Calculated properties

Compound & Symmetry & Case & Functional & Remark & ΔE$_{sub}$ [eV] \\
\hline
ScHfTe4 & P2/m & Nb substituting for Hf, 1 in 4 & rVV10 & - & 1.16 \\
Pd$_{2}$B & Pnnm, #58 & Zn on the Pd site, 1 out of 16 & DFT (PBEsol) & - & 1.13 \\
Ag$_{2}$HgSnS$_{2}$Te$_{2}$ & C2, #5 & As on the S site, 1 out of 8 & DFT-LDA & - & 1.09 \\
germanium disulphide (GeS$_{2}$) & I$\bar{4}$2d, #122 & C on the Ge site, 1 out of 10 & HSE06 hybrid DFT & doubtful: it includes the strain energy of another functional's geometry & 3.09 \\
Ag$_{2}$In$_{2}$STe$_{3}$ & C2, #5 & As on the S site, 1 out of 4 & r2SCAN+rVV10 & - & 1.57 \\
Hf$_{3}$Ti$_{3}$GeSi$_{2}$ & P31m, #157 & Zr on the Hf site, 1 out of 9 & r2SCAN meta-GGA & - & -0.16 \\
LaNi$_{6}$Si$_{4}$ & P$\bar{6}$m2, #187 & Ga on the Si site (9-fold site), 1 out of 12 & HSE06 hybrid DFT & - & 0.65 \\
Cd2HgZn3Se6 & Cm & Bi substituting for Se (next to 1 Cd, 2 Hg and 1 Zn), 1 in 18 & vdW-DF & doubtful: it includes the strain energy of another functional's geometry & 2.17 \\
Sr$_{3}$Bi$_{2}$Se$_{6}$ & R$\bar{3}$m, #166 & Sn on the Bi site, 1 out of 6 & r2SCAN+D3(BJ) & - & 0.52 \\
H2P2ZrO6 & - & N substituting for O in a sheet, 1 in 18 & DFT (PBEsol) & - & 5.26 \\
tetradymite (Bi2Te2S) & R-3m & Sb substituting for Bi, 1 in 14 & DFT-LDA & doubtful: it includes the strain energy of another functional's geometry & 0.25 \\
Fr$_{2}$AlSb$_{2}$ & C2/c, #15 & Cd on the Al site, 1 out of 6 & r2SCAN meta-GGA & - & 0.86 \\
InAl2BP4 & C2 & Si substituting for B, 1 in 6 & DFT (PBEsol) & - & -0.86 \\
Ag$_{5}$Cu$_{4}$ & C2/m, #12 & Pt on the Ag site (site 2 of 3), 1 out of 20 & DFT-LDA & doubtful: it includes the strain energy of another functional's geometry & -0.35 \\
diiron silicide (Fe$_{2}$Si) & P$\bar{3}$m1, #164 & Os on the Fe site (next to 8 Fe), 1 out of 24 & r2SCAN meta-GGA & doubtful & 1.01 \\
L12 Pt$_{3}$In & Pm$\bar{3}$m, #221 & W on the In site, 1 out of 8 & r2SCAN meta-GGA & - & -0.14 \\